Computed values

| Formula | Space group | System | Theory | Remark | ΔE$_{sub}$ [eV] |
|---|---|---|---|---|---|
| CrNiF6 | R-3 | Cl substituting for F, 1 in 24 | PBEsol | - | 2.35 |
| Ba2PtSi | Amm2 | Ge substituting for Si, 1 in 8 | HSE06 | - | -0.18 |
| Ir2 Ta1 Zr1 | P4/mmm | Au$_\text{Ir}$, 1/16 substitution | r2SCAN | - | 1.24 |
| O5 Sr1 V2 | Pmmn | Cr$_\text{V}$, 1/8 substitution | r2SCAN+rVV10 | - | 1.94 |
| Ge5 Ni4 Pd4 Si3 | Pm | Al$_\text{Ni}$ (next to 5 Ge, 3 Ni, 1 Pd and 1 Si), 1/8 substitution | BEEF-vdW | doubtful: it includes the strain energy of another functional's geometry | 1.28 |
| Hg2Mo2O7 | P2/c | V substituting for Mo, 1 in 8 | HSE06 | doubtful: it includes the strain energy of another functional's geometry | 1.20 |
| Bi2 S1 Sb2 Te5 | P$\bar{1}$ | Hf$_\text{Sb}$, 1/6 substitution | HSE06+D3(BJ) | doubtful | -2.29 |
| Ta4VMoC4 | P-1 | W substituting for Ta (site 2 of 2), 1 in 12 | BLYP | doubtful: it includes the strain energy of another functional's geometry | 0.99 |